First-principles data

HISS gives the O vacancy paired with P substituting for Si in alpha-quartz silica (No. 154) (μ_tot(q = +1) = 0 μB, μ_tot(q = 0) = 1 μB, q = 0 in a metastable atomic configuration) (remark: such values missed their lab check) a vertical photoluminescence energy for electron capture at charge +1 of 0.13 eV, a vertical defect-to-conduction-band transition energy, initial charge 0 of 4.86 eV, a vertical luminescence energy for valence-band hole capture, initial defect charge 0 of 4.11 eV and a vertical photoionization energy for hole emission from charge state +1 of 8.84 eV.
hybrid DFT (HSE06) gives Li substituting for Hf in monoclinic hafnium oxide (No. 14) (net spin moment: 1 μB for charge -2, 0 μB for charge -3) (remark: one charge is never the lowest (negative U); such energies were too low in their lab check) a vertical photoluminescence energy for electron capture at charge -2 of 2.83 eV.
DD-r²SCAN predicts that interstitial Ir in alpha-Al2O3 (R-3c) (net spin 1 μB at charge 0 and 0 μB at charge -1, in a metastable form at charge 0) (remark: one charge is never the lowest (negative U); such values missed their lab check) has a vertical photoluminescence energy for electron capture at charge 0 of 2.16 eV, a vertical defect-to-conduction-band transition energy, initial charge -1 of 5.77 eV, a vertical luminescence energy for valence-band hole capture, initial defect charge -1 of 4.38 eV and a vertical photoionization energy for hole emission from charge state 0 of 7.99 eV.
hybrid DFT (HSE06) gives the O vacancy paired with the In vacancy in IGZO (InGaZnO₄) (No. 10) (cation-ordered, In site with 6 O neighbours (mean 2.19 Å) and O site with 3 In + 1 Zn neighbours (mean 2.12 Å), moment 2 μB in charge state +1 and 1 μB in charge state 0) (remark: one charge is never the lowest (negative U); such energies were too low in their lab check) a vertical photoluminescence energy for electron capture at charge +1 of 1.34 eV and a vertical photoionization energy for hole emission from charge state +1 of 1.68 eV.
hybrid DFT (HSE06) predicts that interstitial Si in 4H-SiC (P63mc) (net spin 1 μB at charge +3 and 0 μB at charge +2) (remark: one charge is never the lowest (negative U); such energies were too low in their lab check) has a vertical photoluminescence energy for electron capture at charge +3 of 1.93 eV, a vertical defect-to-conduction-band transition energy, initial charge +2 of 2.64 eV, a vertical luminescence energy for valence-band hole capture, initial defect charge +2 of 0.50 eV and a vertical photoionization energy for hole emission from charge state +3 of 1.21 eV.
HISS predicts that Pd on Si's site in β-Si3N4 (P63/m) (net spin 2 μB at charge -2 and 1 μB at charge -3) (remark: such values missed their lab check) has a vertical photoluminescence energy for electron capture at charge -2 of 1.15 eV, a vertical defect-to-conduction-band transition energy, initial charge -3 of 2.93 eV, a vertical luminescence energy for valence-band hole capture, initial defect charge -3 of 3.70 eV and a vertical photoionization energy for hole emission from charge state -2 of 5.48 eV.
HISS gives interstitial Ge in silicon (Si) (μ_tot(q = +1) = 1 μB, μ_tot(q = 0) = 0 μB, q = 0 in a metastable atomic configuration) (remark: one charge is never the lowest (negative U); such values missed their lab check) a vertical photoluminescence energy for electron capture at charge +1 of 0.15 eV, a vertical defect-to-conduction-band transition energy, initial charge 0 of 0.90 eV, a vertical luminescence energy for valence-band hole capture, initial defect charge 0 of 0.52 eV and a vertical photoionization energy for hole emission from charge state +1 of 1.27 eV.
hybrid DFT (HSE06) gives Te substituting for O in β-gallium oxide (oxygen site having 3 gallium neighbours, mean distance 1.91 Å, excess of spin-up over spin-down worth 0 μB at charge +4 and 1 μB at charge +3) (remark: the same atoms are lower as another defect; a lower electronic state was found; one charge is never the lowest (negative U); the host also self-traps holes; such energies were too low in their lab check) a vertical luminescence energy for valence-band hole capture, initial defect charge +3 of 0.07 eV.
DFT (r2SCAN) gives Ge substituting for N in gallium nitride (GaN) (net spin moment: 1 μB for charge 0, 0 μB for charge -1) (remark: such energies were too low in their lab check) a vertical photoluminescence energy for electron capture at charge 0 of 0.51 eV, a vertical defect-to-conduction-band transition energy, initial charge -1 of 1.46 eV, a vertical luminescence energy for valence-band hole capture, initial defect charge -1 of 0.91 eV and a vertical photoionization energy for hole emission from charge state 0 of 1.86 eV.
HISS predicts that interstitial H in hafnium silicate (HfSiO₄) (No. 141) (net spin moment: 1 μB for charge 0, 0 μB for charge -1) (remark: one charge is never the lowest (negative U); such values missed their lab check) has a vertical photoluminescence energy for electron capture at charge 0 of 1.21 eV, a vertical defect-to-conduction-band transition energy, initial charge -1 of 6.37 eV, a vertical luminescence energy for valence-band hole capture, initial defect charge -1 of 1.84 eV and a vertical photoionization energy for hole emission from charge state 0 of 7.00 eV.
hybrid DFT (HSE06) gives Pt substituting for Hf in ordered Hf₀.₅Zr₀.₅O₂ (No. 7) (μ_tot(q = -1) = 1 μB, μ_tot(q = -2) = 0 μB, q = -2 in a metastable atomic configuration) (remark: such energies were too low in their lab check) a vertical photoluminescence energy for electron capture at charge -1 of 1.06 eV and a vertical defect-to-conduction-band transition energy, initial charge -2 of 3.93 eV.
DD-r²SCAN gives S substituting for O in monoclinic zirconia (No. 14) (oxygen site having 3 zirconium neighbours, mean distance 2.09 Å, excess of spin-up over spin-down worth 0 μB at charge 0 and 1 μB at charge -1) (remark: the host also self-traps holes; such values missed their lab check) a vertical luminescence energy for valence-band hole capture, initial defect charge -1 of 4.66 eV.